According to HSE06, interstitial C near the Si4O5N2/Si(001) interface (0.7 Å into the Si from interface 2, bonded to 1 H + 3 Si at charge +2, bonded to 3 Si at charge -2) (remark: one site in one model; one charge is only metastable; includes a wider rearrangement of the stack; its rebonding leaves an atom further out short of a bond; not converged with the cell's size; this method missed its lab check) has a vertical charge transition level above the Si VBM (charge -2 → -1) of 0.86 eV, a structural relaxation energy after vertical charging, q = -2 to q = -1 of 0.63 eV and a ΔQ between the relaxed geometries of charge states -1 and -2 of 3.7 amu^½ Å.

At the DD-PBE0 on HSE06 geometries level, Rh at the Ge position (Rh_Ge) in rutile germania (charge +1, spin 1, about D2h symmetry, nucleus: Ge with 6 O at 1.87 to 1.95 Å, 3.47 Å from the atom with the most spin, mean of 4 alike) shows an e²qQ/h of ⁷³Ge of 19.5 MHz and a site spin magnetisation (Voronoi-cell integration) of -0.002 electrons.